{"formula": "HfZrO4", "sg": "No. 4", "case": "As interstitial defect, ordered alloy", "xc": "DD-RSH-CAM", "remark": "the guest may have taken a host atom's site", "nearest-neighbor As-Zr distance (charge state -3) [Å]": 2.48}